DFT results

formula; system; functional; remark; average polar anion displacement relative to the fluorite structure [Å]
Al–Si co-doped polar o-phase ZrO2 (Pca2_1) with Al on 6.25% and Si on 3.12% of cation sites, compensated by vacancies on 1.56% of O sites; fully relaxed, single Zr29Al2SiO63 SQS; r²SCAN+rVV10; the polar phase is strongly distorted; 0.182